Task: estimate the DFT (r2SCAN) result for NaTl2SbO6 (R3, #146).
Answer: cell volume per atom 13 Å³/atom

Q: What does DFT (r2SCAN) give for NbNiZn (P6_3/mmc, #194)?
A: The cell volume per atom is 14 Å³/atom.

Q: What does DFT (r2SCAN) give for Sc2PtSi2 (Immm, #71)?
A: The cell volume per atom is 17 Å³/atom.

Q: What does DFT (r2SCAN) give for Ba2Pd3CuGe4 (P-4m2, #115)?
A: The cell volume per atom is 21 Å³/atom.